Calculated properties

ordered In0.5Ga0.5S0.5Se0.5, 2D sheet, two layers, parallel, Se over a hollow by HSE06+D3(BJ) (remark: doubtful) → E_vac − E_VBM 6.6 eV
indium(II) selenide, 2D sheet by PBE+D3 → E_vac − E_VBM 6.0 eV
molybdenum(IV) telluride, 2D sheet by HSE → E_vac − E_VBM 5.2 eV
moly disulfide, 2D sheet by PBE+D3(BJ) → E_vac − E_VBM 5.9 eV
S1 Se1 Sn1, 2D sheet, two layers, turned 180°, Se over S by r2SCAN+D3(BJ) (remark: doubtful) → E_vac − E_VBM 6.6 eV
ordered In0.5Ga0.5Se, 2D sheet, two layers, parallel, Se over Ga by PBEsol+D3(BJ) (remark: doubtful) → E_vac − E_VBM 5.2 eV
gallium monoselenide, 2D sheet by HSE → E_vac − E_VBM 6.4 eV
cadmium dibromide, 2D sheet by PBE+D3 → E_vac − E_VBM 7.2 eV
GeBi2Te4, sheet by r²SCAN (remark: doubtful) → E_vac − E_VBM 4.8 eV
Pt1 S1 Se1, 2D sheet, two layers, turned 180°, Se over S by HSE (remark: doubtful) → E_vac − E_VBM 6.9 eV
Br1 Ge1 I1, 2D sheet, two layers, parallel, I over Ge by rev-vdW-DF2 (remark: doubtful) → E_vac − E_VBM 6.6 eV
cadmium dichloride, 2D sheet by DFT-LDA → E_vac − E_VBM 8.1 eV